DFT results

Within DFT-LDA, orthorhombic ordered K$_{0.5}$Na$_{0.5}$Fe$_{2}$As$_{2}$ (space group Cmmm) (spins alternating (001) planes) (remark: doubtful: it includes the strain energy of another functional's geometry) is found to have an E − E$_{FM}$ (reference started ferromagnetic) of 32.58 meV per Fe atom.

tetragonal FeSr$_{2}$O$_{3}$F (space group P4/nmm) (no spin) was studied in r2SCAN meta-GGA (remark: doubtful: it includes the strain energy of another functional's geometry), where its E − E$_{FM}$ (reference started ferromagnetic) equals 1487 meV per Fe atom.

rhombohedral FeBiO$_{3}$ (space group R3c) (spins alternating (0001) planes) was studied in LDA+U (remark: doubtful: it includes the strain energy of another functional's geometry), where its E − E$_{FM}$ (reference started ferromagnetic) equals -297.0 meV per Fe atom.

Within GGA-PBEsol, rhombohedral SbFeO$_{3}$ (space group R3c) (no spin) (remark: doubtful: it includes the strain energy of another functional's geometry) is found to have an E − E$_{FM}$ (reference started ferromagnetic) of 130.9 meV per Fe atom.

Within AM05, rhombohedral Fe$_{2}$BiScO$_{6}$ (space group R3) (spins alternating (0001) planes) (remark: doubtful: it includes the strain energy of another functional's geometry) is found to have an E − E$_{FM}$ (reference started ferromagnetic) of -247.8 meV per Fe atom.

Within r2SCAN meta-GGA, monoclinic Sn$_{2}$FeNaO$_{6}$ (space group C2/c) (no spin) (remark: doubtful) is found to have an E − E$_{FM}$ (reference started ferromagnetic) of 1371 meV per Fe atom.

hexagonal Fe$_{6}$HfGe$_{6}$ (space group P6/mmm) (spins alternating (0001) planes) was studied in GGA-PBE (remark: doubtful: it includes the strain energy of another functional's geometry), where its E − E$_{FM}$ (reference started ferromagnetic) equals -28.21 meV per Fe atom.

Within GGA-PBEsol, orthorhombic FeGeSi (space group Ima2) (no spin) is found to have an E − E$_{FM}$ (reference started ferromagnetic) of 71.03 meV per Fe atom.